DFT results

LDA predicts that the (10-10) face of Zr6Al2P (#189) (t_film = 19.5 Å) has a calculated band gap of 0.00 eV.
r²SCAN+SOC predicts that Ta3TiVC5 (#160) has a density of states within about 0.4 eV of the Fermi level of 0.343 states/eV per atom.
GGA-PBEsol predicts that Pd3AuSn2Sb6 (#148) has a density of states within about 0.4 eV of the Fermi level of 0.442 states/eV per atom.
HISS predicts that the (10-11) face of Nb6Ni7 (#166) (t_film = 12.4 Å) has a density of states within about 0.2 eV of the Fermi level of 0.709 states/eV per atom.
LDA predicts that Zr4AsN2S (#187) has a calculated band gap of 0.00 eV.
r²SCAN gives a neutral chromium-site vacancy (VCr) in KFeCr2O8 (#12) (36-atom simulation cell) (remark: not the ground state) a mean outward shift of the defect site's first shell of neighbours of -0.352 Å and a largest shift of a host atom of 1.673 Å.
GGA-PBEsol gives a potassium dopant on a lanthanum site (KLa) (3-fold site) in La7Pt2Te2 (#44) (sublattice concentration 1/21) a substitution energy of 1.19 eV.
MACE-MPA-0 (machine-learned potential) predicts that a neutral H interstitial in SnSi11 (P31m) (36-atom cell, Si-rich) has a defect formation energy of 0.85 eV.
r²SCAN gives Ba2V2Ni2AsP3 (C2) an energy of formation of -1.00 eV/atom.
HSE06+D3(BJ) predicts that neutral molybdenum on the tellurium site (MoTe) (site 1 of 3) in ordered MoS1.25Te0.75 (#6) (24-atom supercell, referenced to the pure elements) (remark: doubtful: it includes the strain energy of another functional's geometry) has a defect formation energy of 4.61 eV.
MACE-MPA-0 (machine-learned potential) gives Er substituting for U (site 1 of 3) in U3O8 (Cmcm) (1 in 12) a substitution energy of -0.46 eV.
GGA-PBEsol gives the (010) face of Ti3AuAl2 (#65) (t_film = 11.7 Å) a work function of 4.16 eV.
GGA-PBEsol predicts that a neutral iron-site vacancy (VFe) in BaFe2C2 (#139) (25-atom simulation cell) has a density of states within about 0.4 eV of the Fermi level of 0.599 states/eV per atom.
r²SCAN gives an aluminum dopant on a germanium site (AlGe) (site 1 of 2) in Mn3Fe3Ge2 (#187) (sublattice concentration 1/6) a density of states within about 0.4 eV of the Fermi level of 0.707 states/eV per atom, a spin polarisation near the Fermi level of -36.47 %, a net spin moment of the cell of 53.26 μB and a largest spin moment on one atom of 3.429 μB.
r²SCAN gives Pt substituting for In in CdIn2O4 (I41/amd) (1 in 8) a lattice constant a of 6.506 Å, a lattice constant c of 9.180 Å, a mean distance from the doped site to its 6 nearest neighbours of 2.059 Å and a change in volume per atom of -0.235 %.
HSE gives a (001) surface slab of LaRhAl2 (slab thickness of about 11 Å, indexed in the ordered cell, Al atoms nearest the surface replaced with Sn) a work function of 4.13 eV.